DFT results

Within DFT (r2SCAN), Ta on Ru's site in amorphous Ru72B28 (mean over sites) (remark: not checked against measurements; a learned potential made the glass; only 2 sites gave a value; sites were chosen for an easy hop of the host's atom) is found to have a migration barrier into a neighboring Ru vacancy of 0.82 eV.

P_Ru substitutional defect in amorphous Ru80P20 (site-averaged) was studied in DFT (r2SCAN) (remark: not checked against measurements; a learned potential made the glass; some hops end in hardly any well; sites were chosen for an easy hop of the host's atom), where its migration barrier into a neighboring Ru vacancy equals 0.63 eV.

B_Ru substitutional defect in amorphous Ru50Zr50 (site-averaged) was studied in PBEsol on r2SCAN geometries (remark: not checked against measurements; a learned potential made the glass; sites were chosen for an easy hop of the host's atom), where its migration barrier into a neighboring Ru vacancy equals 1.16 eV.